Relaxed structures from a DFT study of Cu on Zn's site in ZnS (F-43m)

They can include metastable forms, forms that only their symmetry keeps from distorting, and reference structures, such as a clean host or a free molecule. Many lattices were held, and may come from another functional. Learned potentials proposed many of the starting structures, and made any amorphous part.

A supercell with the defect (1 Cu, 108 S and 107 Zn atoms, charge -1), relaxed in r2SCAN:
216
Lattice="0 16.1704 0 -16.1704 0 0 0 0 16.1704" pbc="T T T"
Zn -2.695 8.085 -0.001
S -14.823 1.349 1.348
S -9.433 1.347 1.345
S -4.042 1.348 1.348
S -12.129 4.042 1.348
S -6.738 4.043 1.347
S -1.347 4.043 1.348
S -14.823 6.738 1.348
S -9.433 6.739 1.348
S -4.042 6.738 1.347
S -12.128 9.432 1.348
S -6.737 9.433 1.348
S -1.347 9.433 1.347
S -14.823 12.128 1.347
S -9.431 12.128 1.348
S -4.042 12.128 1.347
S -12.127 14.824 1.345
S -6.738 14.822 1.348
S -1.348 14.823 1.348
Zn -13.472 0 2.695
Zn -8.089 0 2.695
Zn -2.695 0 2.695
Zn -16.168 2.694 2.695
Zn -10.78 2.691 2.695
Zn -5.393 2.694 2.695
Zn -13.474 5.388 2.695
Zn -8.087 5.388 2.695
Zn -2.695 5.389 2.695
Zn -10.78 8.085 2.695
Zn -5.391 8.085 2.695
Zn 0.001 8.085 2.695
Zn -13.474 10.783 2.695
Zn -8.087 10.783 2.696
Zn -2.695 10.781 2.695
Zn -16.168 13.477 2.695
Zn -10.78 13.479 2.695
Zn -5.393 13.477 2.695
S -12.127 1.347 4.045
S -6.738 1.349 4.042
S -1.348 1.348 4.042
S -14.823 4.043 4.043
S -9.432 4.042 4.042
S -4.043 4.043 4.043
S -12.128 6.739 4.042
S -6.737 6.738 4.043
S -1.347 6.738 4.043
S -14.823 9.433 4.042
S -9.433 9.432 4.042
S -4.042 9.433 4.043
S -12.129 12.128 4.042
S -6.738 12.128 4.043
S -1.347 12.128 4.042
S -14.822 14.822 4.042
S -9.433 14.824 4.045
S -4.042 14.823 4.042
Zn -16.167 0.001 5.393
Zn -10.78 0 5.409
Zn -5.393 -0.001 5.394
Zn -13.474 2.693 5.4
Zn -8.094 2.686 5.401
Zn -2.695 2.694 5.393
Zn -10.782 5.387 5.393
Zn -5.393 5.387 5.393
Zn 0.002 5.388 5.392
Zn -13.474 8.085 5.393
Zn -8.087 8.085 5.393
Zn -2.695 8.085 5.391
Zn -16.168 10.782 5.392
Zn -10.779 10.783 5.393
Zn -5.392 10.782 5.392
Zn -13.467 13.484 5.401
Zn -8.087 13.477 5.4
Zn -2.695 13.476 5.393
S -14.826 1.345 6.735
S -9.432 1.348 6.744
S -4.043 1.349 6.738
S -12.125 4.046 6.735
S -6.738 4.043 6.737
S -1.347 4.043 6.738
S -14.823 6.738 6.738
S -9.432 6.738 6.738
S -4.043 6.738 6.738
S -12.129 9.433 6.738
S -6.738 9.433 6.738
S -1.347 9.433 6.737
S -14.823 12.128 6.737
S -9.435 12.125 6.735
S -4.043 12.128 6.738
S -12.128 14.822 6.744
S -6.735 14.826 6.735
S -1.348 14.822 6.738
Zn -13.447 0.026 8.114
Zn -2.695 0 8.089
Zn -16.161 2.693 8.087
Zn -10.808 2.666 8.113
Zn -5.402 2.686 8.094
Zn -13.474 5.38 8.087
Zn -8.094 5.379 8.094
Zn -2.695 5.387 8.087
Zn -16.168 8.085 8.087
Zn -10.78 8.085 8.089
Zn -5.393 8.085 8.087
Zn -13.467 10.79 8.093
Zn -8.087 10.789 8.087
Zn -2.696 10.782 8.087
Zn -16.16 13.483 8.094
Zn -10.754 13.502 8.114
Zn -5.4 13.477 8.087
Zn -8.116 16.143 8.114
S -12.112 1.331 9.449
S -6.745 1.348 9.432
S -1.346 1.347 9.434
S -14.826 4.045 9.435
S -9.432 4.036 9.432
S -4.043 4.042 9.432
S -12.127 6.735 9.433
S -6.738 6.738 9.432
S -1.349 6.739 9.433
S -14.822 9.433 9.432
S -9.433 9.435 9.434
S -4.042 9.432 9.433
S -12.129 12.133 9.432
S -6.735 12.125 9.435
S -1.348 12.128 9.432
S -14.817 14.822 9.432
S -9.451 14.839 9.45
S -4.045 14.824 9.433
Zn -16.153 -0.001 10.78
Cu -10.781 0 10.78
Zn -5.409 0 10.78
Zn -13.448 2.666 10.754
Zn -8.114 2.667 10.807
Zn -2.695 2.691 10.781
Zn -16.168 5.387 10.779
Zn -10.781 5.371 10.78
Zn -5.394 5.387 10.782
Zn -13.472 8.085 10.78
Zn -8.089 8.085 10.781
Zn -2.695 8.085 10.781
Zn -16.167 10.783 10.782
Zn -10.78 10.799 10.781
Zn -5.393 10.783 10.779
Zn -13.446 13.503 10.807
Zn -8.114 13.503 10.754
Zn -2.695 13.479 10.78
S -14.818 1.348 12.128
S -9.449 1.331 12.112
S -4.045 1.347 12.127
S -12.129 4.036 12.129
S -6.735 4.045 12.125
S -1.348 4.042 12.129
S -14.822 6.738 12.129
S -9.434 6.735 12.127
S -4.042 6.739 12.128
S -12.127 9.435 12.127
S -6.738 9.433 12.129
S -1.348 9.432 12.128
S -14.825 12.125 12.125
S -9.433 12.134 12.129
S -4.042 12.128 12.129
S -12.11 14.841 12.11
S -6.743 14.822 12.128
S -1.346 14.824 12.127
Zn -8.113 0.026 13.446
Zn -10.754 2.665 13.449
Zn -10.808 13.505 13.447
Zn -13.448 16.143 13.445
Zn -2.695 0 13.472
Zn -16.16 2.687 13.467
Zn -5.4 2.693 13.474
Zn -13.467 5.379 13.467
Zn -8.087 5.38 13.474
Zn -2.695 5.388 13.474
Zn -16.168 8.085 13.474
Zn -10.78 8.085 13.472
Zn -5.393 8.085 13.474
Zn -13.473 10.789 13.474
Zn -8.094 10.791 13.467
Zn -2.695 10.783 13.474
Zn -16.161 13.477 13.473
Zn -5.401 13.484 13.467
S -12.13 1.347 14.817
S -6.735 1.345 14.826
S -1.348 1.349 14.822
S -14.823 4.043 14.823
S -9.435 4.045 14.826
S -4.043 4.043 14.823
S -12.129 6.738 14.822
S -6.738 6.738 14.823
S -1.347 6.738 14.823
S -14.823 9.433 14.823
S -9.432 9.433 14.822
S -4.042 9.433 14.823
S -12.125 12.125 14.825
S -6.737 12.128 14.823
S -1.347 12.128 14.823
S -14.825 14.826 14.825
S -9.432 14.822 14.817
S -4.042 14.822 14.822
Zn -16.167 -0.001 16.167
Zn -10.781 0 16.152
Zn -5.393 0.001 16.167
Zn -13.467 2.687 16.16
Zn -8.087 2.693 16.161
Zn -2.695 2.694 16.168
Zn -16.168 5.388 16.168
Zn -10.779 5.387 16.167
Zn -5.392 5.388 16.169
Zn -13.474 8.085 16.168
Zn -8.087 8.085 16.168
Zn -16.169 10.782 16.169
Zn -10.782 10.783 16.168
Zn -5.393 10.783 16.168
Zn -13.474 13.477 16.161
Zn -8.094 13.484 16.16
Zn -2.695 13.477 16.168
